First-principles data

HSE06 predicts that Rb5NaO2Te [P4/mmm] has a theoretical largest gap near E_F of 1.621 eV and a theoretical E_LUMO − E_HOMO of 1.621 eV.

HSE06 predicts that the (100) face of Sn5SSe4 [#12] (12.1 Å film) (remark: doubtful: the cells may differ in a second way, such as a distortion that only some of them made, so their differences needn't come from the stated change) has a theoretical lowest direct band-gap energy E_dir of 1.206 eV.

LAK predicts that the neutral point defect V_La in LaYO3 [#187] (30-atom cell) has a theoretical largest gap near E_F of 2.431 eV and a theoretical E_LUMO − E_HOMO of 0.000 eV.

LDA predicts that the (010) surface of C54 TiGe2 [Fddd] (10.7 Å film) has a surface energy γ of 1.65 J/m^2.

r2SCAN predicts that the (10-10) face of Hf3Cu4Si2 [#189] (5.4 Å film) has a surface energy γ of 2.44 J/m^2.

PBEsol gives the (11-20) face of BaZn2Al [#160] (4.3 Å film) (remark: doubtful) a density of states N(E) averaged over approximately E_F ± 0.2 eV of 0.876 states/eV per atom.

PBEsol predicts that Sr3SiS [#74] has a Voigt–Reuss–Hill shear modulus of 14.20 GPa, an E_Hill of 37.46 GPa, a max. Γ phonon freq. (computed cell) of 278.3 1/cm, a polycrystalline Poisson's ratio ν (Hill average) of 0.319, a polycrystalline longitudinal sound velocity of 4.059 km/s and a polycrystalline transverse sound velocity of 2.092 km/s.

vdW-DF3-opt2 gives an ultrathin sheet of WMoS2Se2 [#12] (2 layers) a VBM depth below vacuum of 6.05 eV.

TM gives the (001) face of CoGa2Al6 [#71] (18.7 Å film) a WF of 4.42 eV.

PET-MAD-S 1.6 (machine-learned potential) predicts that Ti substituting for Hf (11-fold site) in Hf2Ge [P-62m] (1 in 18) has a substitution energy E_sub of 0.32 eV.

LDA predicts that the neutral point defect F_i in In5AlN3P3 [#156] (36-atom cell, from the pure elements) (remark: doubtful: it includes the strain energy of another functional's geometry) has a formation enthalpy of -2.22 eV.

optPBE-vdW gives Sc4Pt2CuZn [#12] a density of states N(E) averaged over approximately E_F ± 0.4 eV of 0.673 states/eV per atom.

r2SCAN predicts that the (100) face of Ta3Ge2 [#127] (10.2 Å film) has a mean nearest-neighbor separation of 2.614 Å, a film thickness t from the outermost nuclear positions of 8.973 Å and a shortest interatomic distance of 2.567 Å.

LDA gives Sc2Se3 [#11] (remark: doubtful) a conduction-band effective mass of 0.77 m₀.

PBEsol+D3(BJ)+SOC gives the (100) face of Ti2Ga5 [#127] (9.0 Å film) a density of states N(E) averaged over approximately E_F ± 0.2 eV of 0.846 states/eV per atom.

HSE06 predicts that the point defect Si_Ge in ZnGeAs2 [#115] (1 in 8) has a density of states N(E) averaged over approximately E_F ± 0.4 eV of 0.022 states/eV per atom.

r2SCAN predicts that the (100) face of MnPtCu2 [#139] (3.7 Å film) has a surface energy γ of 1.77 J/m^2.

revTPSS predicts that the neutral point defect H_i in BaHOCl [#62] (32-atom cell) has a total magnetic moment per cell of 1 μB and a maximum local spin moment of 0.068 μB.

r2SCAN predicts that the (110) face of V2MoAu [#123] (6.6 Å film) has a density of states N(E) averaged over approximately E_F ± 0.2 eV of 1.077 states/eV per atom.

r2SCAN gives CdZn4S4Se [#119] a unit cell dimension a of 3.905 Å and a unit cell dimension c of 27.88 Å.

MACE-MPA-0 (machine-learned potential) gives the (110) surface of Y5Cu4Al [P4/mmm] (9.7 Å film) a surface energy γ of 0.98 J/m^2.

vdW-DF3-opt2 gives Tl4SiS4 [#9] a theoretical largest gap near E_F of 1.770 eV and a theoretical E_LUMO − E_HOMO of 1.770 eV. When Tl4SiS4 (phase not stated) is measured, the band gap is 2.2 eV.

r2SCAN+D3(BJ)-ATM gives the (110) surface of ScNbRuRh [F-43m] (11.2 Å film) a surface energy γ of 2.01 J/m^2.

HSE06 predicts that the neutral point defect V_Pt in Ir3PtGe4 [#6] (32-atom cell, from the pure elements) (remark: doubtful: it includes the strain energy of another functional's geometry) has a formation enthalpy of 2.00 eV.